compound & space group & system & method & result \\
\hline
ZnPt2Ga & I4/mmm & - & HSE06 & N(E) within ~0.2 eV of EF 0.171 states/eV per atom; ⟨vF⟩ 13.46 10⁵ m/s \\
BaLaAg2Sb2 & P-3m1 & at the lattice parameters of BaLaPd2Sb2 & HSE06 & N(E) within ~0.2 eV of EF 0.420 states/eV per atom \\
Pd2Ni2GeSi & P4mm & - & PBEsol & N(E) within ~0.2 eV of EF 0.154 states/eV per atom; Hill shear modulus 66.49 GPa; Young's modulus E in the Hill approximation 179.2 GPa; C11 242.7 GPa; C12 180.4 GPa; C13 147.4 GPa \\
CaPt2GaGe & I4mm & - & PBEsol & N(E) within ~0.2 eV of EF 0.492 states/eV per atom; intraband plasma frequency ωp (isotropic average) 4.381 eV; ħω_p,ab 4.211 eV; ħω_p,c 4.702 eV; (ρλ)_avg over directions 15.06 10⁻¹⁶ Ω m²; resistivity–mean free path product in the basal plane 14.66 10⁻¹⁶ Ω m² \\